* cubic RbNbF₃ (Pm-3m), +2.4% strain applied along the [110] axis: DFT-PBE calculated energy band gap 0.0 eV
* cubic CsSnBr₃ (Pm-3m): MACE-MPA-0 (machine-learned potential) V/N 41 Å³/atom
* monoclinic Na₄AuCuP₂ (C2/m), (100) in-plane biaxial strain of +1.5%: SevenNet-0 (machine-learned potential) V/N 21 Å³/atom
* tetragonal CoRhNiAl₃ (P4mm), lattice parameters set to IrRhNiAl₃ values: DFT-PBEsol calculated energy band gap 0.0 eV